{"compound": "cassiterite (SnO₂)", "system": "Hg at the Sn position (HgSn), charge +1, spin 1/2, about C2h symmetry, nucleus: Sn with 6 O at 2.04 to 2.13 Å, 3.88 Å from the atom with the most spin, mean of 2 alike", "method": "r2SCAN on HSE06 geometries", "remark": "the isotropic part lacks core polarization", "isotropic ¹¹⁹Sn hyperfine coupling constant A_iso [MHz]": 24.5, "¹¹⁹Sn dipolar hyperfine coupling T (A∥ = a_iso + 2T) [MHz]": -0.66}